Computed values

1. Hf$_{3}$CN$_{2}$ (P-62m), at the lattice parameters of Nb$_{3}$CN$_{2}$: TM DOS near E$_{F}$ (about ±0.2 eV) 0.626 states/eV per atom